First-principles data

crystal, space group, functional, remark, magnetic moment per atom [Bohr magnetons per atom]
monoclinic K2InCr2HfSe8, "C2/m, no. 12", DFT (r2SCAN), the magnetic order is undecided, 0.38
orthorhombic samarium nickel germanide (SmNiGe), "Pnma, no. 62", DFT (r2SCAN), 4f moments left out, 0.00
TiBeGa, P63/mmc, DFT (r2SCAN), -, 0.00
trigonal lithium vanadium sulfide (Li2V7S8), "P-3m1, no. 164", DFT (r2SCAN), -, 0.00
triclinic CsPd14AgBS2, "P1, no. 1", DFT-PBEsol, -, 0.00
monoclinic rubidium dititanate, "C2/m, no. 12", r²SCAN+U, -, 0.00
orthorhombic Hf3NiPt2InSnSb, "Imm2, no. 44", DFT-PBEsol, -, 0.00
CaBe15Se16, P-3m1, hybrid DFT (HSE06), -, 0.00
orthorhombic lithium zirconium niobium nitride (LiZrNbN3), "Cmcm, no. 63", DFT-PBEsol, -, 0.00
KGa2W6N9, P-6, DFT (r2SCAN), -, 0.00
orthorhombic nickel palladium gallium silicide (Ni2Pd4GaSi5), "Pmc2_1, no. 26", DFT (r2SCAN), -, 0.00
monoclinic vanadium diboride, "C2/m, no. 12", DFT (r2SCAN), -, 0.00